First-principles data

compound & symmetry & case & method & remark & result \\
\hline
SnPtS3Se & P3m1 & -0.8% biaxial strain in the (0001) plane & HSE06 hybrid DFT & doubtful: the step to a band edge, which was taken from another method's bands, may not hold here & computed bandgap energy 1.33 eV \\
ordered Ga$_{0.5}$Al$_{0.5}$N & P3m1 & ε$_{biax}$ = +2% in the (0001) plane & DFT (PBEsol) & - & volume per atom 11.3 Å3/atom \\
Co$_2$PtNi & C2/m & - & DFT (PBEsol) & - & shortest bond length from Co to its first coordination sphere 2.439 Å; longest Co–neighbour distance in the first coordination sphere 2.641 Å \\
B2 PdAl & - & ε$_{biax}$ = -1% in the (110) plane & MEAM (force field) & - & strain energy per atom 1.953 meV per atom; mean in-plane normal stress in the tension-positive convention -2.421 GPa \\